First-principles data

In$_{0.125}$Al$_{0.8125}$Ga$_{0.0625}$Sb–Al$_{x}$Ga$_{1-x}$Sb (x = 0.1875) heterointerface grown on GaSb(001); HSE06 + spin-orbit coupling; E$_{c}$(Al$_{0.1875}$Ga$_{0.8125}$Sb) - E$_{c}$(In$_{0.125}$Al$_{0.8125}$Ga$_{0.0625}$Sb): -0.292 eV; E$_{v}$(In$_{0.125}$Al$_{0.8125}$Ga$_{0.0625}$Sb) - E$_{v}$(Al$_{0.1875}$Ga$_{0.8125}$Sb): -0.226 eV; computed E$_{g}$(In$_{0.125}$Al$_{0.8125}$Ga$_{0.0625}$Sb): 1.318 eV; computed E$_{g}$(Al$_{0.1875}$Ga$_{0.8125}$Sb): 0.800 eV
In0.1875Al0.8125As0.625P0.375/Cd0.3125Mg0.6875S on Ge(110); HSE06 + spin-orbit coupling (remark: this method failed a lab check: barrier for electrons); E$_{c}$(Cd$_{0.3125}$Mg$_{0.6875}$S) - E$_{c}$(In$_{0.1875}$Al$_{0.8125}$As$_{0.625}$P$_{0.375}$): -0.170 eV
β-(Al$_{x}$Ga$_{1-x}$)$_{2}$O$_{3}$ (x = 0.375)–β-Ga$_{2}$O$_{3}$ heterointerface grown on β-Al$_{0.25}$Ga$_{1.75}$O$_{3}$(010); a dielectric-dependent hybrid + spin-orbit coupling; E$_{c}$(β-Ga$_{2}$O$_{3}$) - E$_{c}$(β-Al$_{0.75}$Ga$_{1.25}$O$_{3}$): -0.765 eV; computed E$_{g}$(β-Al$_{0.75}$Ga$_{1.25}$O$_{3}$): 5.848 eV; computed E$_{g}$(β-Ga$_{2}$O$_{3}$): 5.107 eV
GaAs0.5625Sb0.4375/In0.6875Ga0.3125As on InP(110); HSE06 + spin-orbit coupling; E$_{c}$(In$_{0.6875}$Ga$_{0.3125}$As) - E$_{c}$(GaAs$_{0.5625}$Sb$_{0.4375}$): -0.436 eV; E$_{v}$(GaAs$_{0.5625}$Sb$_{0.4375}$) - E$_{v}$(In$_{0.6875}$Ga$_{0.3125}$As): 0.284 eV; computed E$_{g}$(GaAs$_{0.5625}$Sb$_{0.4375}$): 0.653 eV; computed E$_{g}$(In$_{0.6875}$Ga$_{0.3125}$As): 0.500 eV
In$_{0.3125}$Al$_{0.6875}$As$_{0.3125}$Sb$_{0.6875}$–In$_{x}$Ga$_{1-x}$As (x = 0.6875) heterointerface grown on Al$_{0.875}$Ga$_{0.125}$Sb(001); HSE06 + spin-orbit coupling; E$_{c}$(In$_{0.6875}$Ga$_{0.3125}$As) - E$_{c}$(In$_{0.3125}$Al$_{0.6875}$As$_{0.3125}$Sb$_{0.6875}$): -1.250 eV; E$_{v}$(In$_{0.3125}$Al$_{0.6875}$As$_{0.3125}$Sb$_{0.6875}$) - E$_{v}$(In$_{0.6875}$Ga$_{0.3125}$As): 0.032 eV; computed E$_{g}$(In$_{0.3125}$Al$_{0.6875}$As$_{0.3125}$Sb$_{0.6875}$): 1.280 eV; computed E$_{g}$(In$_{0.6875}$Ga$_{0.3125}$As): 0.061 eV
AlSb–In$_{x}$Al$_{1-x}$Sb (x = 0.4375) heterointerface grown on InAs$_{0.8125}$Sb$_{0.1875}$(110); HSE06 + spin-orbit coupling; E$_{c}$(In$_{0.4375}$Al$_{0.5625}$Sb) - E$_{c}$(AlSb): -0.160 eV; E$_{v}$(AlSb) - E$_{v}$(In$_{0.4375}$Al$_{0.5625}$Sb): -0.356 eV; computed E$_{g}$(AlSb): 1.542 eV; computed E$_{g}$(In$_{0.4375}$Al$_{0.5625}$Sb): 1.026 eV
AlAs–Al$_{0.5}$Ga$_{0.5}$As$_{0.6875}$P$_{0.3125}$ heterointerface grown on GaAs(001); HSE06 + spin-orbit coupling; E$_{c}$(Al$_{0.5}$Ga$_{0.5}$As$_{0.6875}$P$_{0.3125}$) - E$_{c}$(AlAs): 0.108 eV; E$_{v}$(AlAs) - E$_{v}$(Al$_{0.5}$Ga$_{0.5}$As$_{0.6875}$P$_{0.3125}$): -0.193 eV; computed E$_{g}$(AlAs): 1.971 eV; computed E$_{g}$(Al$_{0.5}$Ga$_{0.5}$As$_{0.6875}$P$_{0.3125}$): 1.886 eV
MgS0.5Se0.5/ZnS0.3125Se0.6875 on GaAs(001); HSE06 + spin-orbit coupling; E$_{c}$(ZnS$_{0.3125}$Se$_{0.6875}$) - E$_{c}$(MgS$_{0.5}$Se$_{0.5}$): -0.458 eV; E$_{v}$(MgS$_{0.5}$Se$_{0.5}$) - E$_{v}$(ZnS$_{0.3125}$Se$_{0.6875}$): -0.892 eV; computed E$_{g}$(MgS$_{0.5}$Se$_{0.5}$): 3.804 eV; computed E$_{g}$(ZnS$_{0.3125}$Se$_{0.6875}$): 2.455 eV
PbHfO$_{3}$–Ba$_{x}$Sr$_{1-x}$HfO$_{3}$ (x = 0.5) heterointerface grown on PbHfO$_{3}$(001); a dielectric-dependent hybrid + spin-orbit coupling (remark: this method failed a lab check: barrier for electrons); E$_{c}$(Ba$_{0.5}$Sr$_{0.5}$HfO$_{3}$) - E$_{c}$(PbHfO$_{3}$): 1.373 eV
InAs–Zn$_{0.625}$Mg$_{0.375}$Se$_{0.5625}$Te$_{0.4375}$ heterointerface grown on InAs(110); HSE06 + spin-orbit coupling (remark: this method failed a lab check: barrier for electrons); E$_{c}$(Zn$_{0.625}$Mg$_{0.375}$Se$_{0.5625}$Te$_{0.4375}$) - E$_{c}$(InAs): 0.994 eV
In$_{0.9375}$Al$_{0.0625}$As$_{0.1875}$P$_{0.8125}$–In$_{x}$Ga$_{1-x}$P (x = 0.9375) heterointerface grown on InP(001); HSE06 + spin-orbit coupling; E$_{c}$(In$_{0.9375}$Ga$_{0.0625}$P) - E$_{c}$(In$_{0.9375}$Al$_{0.0625}$As$_{0.1875}$P$_{0.8125}$): -0.001 eV; E$_{v}$(In$_{0.9375}$Al$_{0.0625}$As$_{0.1875}$P$_{0.8125}$) - E$_{v}$(In$_{0.9375}$Ga$_{0.0625}$P): 0.060 eV; computed E$_{g}$(In$_{0.9375}$Al$_{0.0625}$As$_{0.1875}$P$_{0.8125}$): 1.306 eV; computed E$_{g}$(In$_{0.9375}$Ga$_{0.0625}$P): 1.365 eV
Si$_{1-x}$Ge$_{x}$ (x = 0.5625)–Si$_{1-x}$Ge$_{x}$ (x = 0.40625) heterointerface grown on Si(001); HSE06 + spin-orbit coupling; E$_{c}$(Si$_{0.59375}$Ge$_{0.40625}$) - E$_{c}$(Si$_{0.4375}$Ge$_{0.5625}$): -0.061 eV; E$_{v}$(Si$_{0.4375}$Ge$_{0.5625}$) - E$_{v}$(Si$_{0.59375}$Ge$_{0.40625}$): 0.158 eV; computed E$_{g}$(Si$_{0.4375}$Ge$_{0.5625}$): 0.733 eV; computed E$_{g}$(Si$_{0.59375}$Ge$_{0.40625}$): 0.831 eV
Ba$_{x}$Sr$_{1-x}$ZrO$_{3}$ (x = 0.5)–BiLuO$_{3}$ heterointerface grown on Ba$_{0.5}$Sr$_{0.5}$ZrO$_{3}$(001); a dielectric-dependent hybrid + spin-orbit coupling (remark: this method failed a lab check: barrier for electrons); E$_{c}$(BiLuO$_{3}$) - E$_{c}$(Ba$_{0.5}$Sr$_{0.5}$ZrO$_{3}$): -0.819 eV
Ge/Al0.875Ga0.125As0.6875P0.3125 on Ge(110); HSE06 + spin-orbit coupling (remark: this method failed a lab check: barrier for electrons); E$_{c}$(Al$_{0.875}$Ga$_{0.125}$As$_{0.6875}$P$_{0.3125}$) - E$_{c}$(Ge): -0.017 eV
Al$_{x}$Ga$_{1-x}$As (x = 0.5625)–AlAs heterointerface grown on Al$_{0.8125}$Ga$_{0.1875}$As(001); HSE06 + spin-orbit coupling; E$_{c}$(AlAs) - E$_{c}$(Al$_{0.5625}$Ga$_{0.4375}$As): -0.222 eV; E$_{v}$(Al$_{0.5625}$Ga$_{0.4375}$As) - E$_{v}$(AlAs): 0.261 eV; computed E$_{g}$(Al$_{0.5625}$Ga$_{0.4375}$As): 1.950 eV; computed E$_{g}$(AlAs): 1.989 eV
MgS$_{1-x}$Se$_{x}$ (x = 0.5625)–Hg$_{x}$Zn$_{1-x}$Se (x = 0.3125) heterointerface grown on InP(001); HSE06 + spin-orbit coupling; E$_{c}$(Hg$_{0.3125}$Zn$_{0.6875}$Se) - E$_{c}$(MgS$_{0.4375}$Se$_{0.5625}$): -1.310 eV; E$_{v}$(MgS$_{0.4375}$Se$_{0.5625}$) - E$_{v}$(Hg$_{0.3125}$Zn$_{0.6875}$Se): -1.207 eV; computed E$_{g}$(MgS$_{0.4375}$Se$_{0.5625}$): 3.729 eV; computed E$_{g}$(Hg$_{0.3125}$Zn$_{0.6875}$Se): 1.212 eV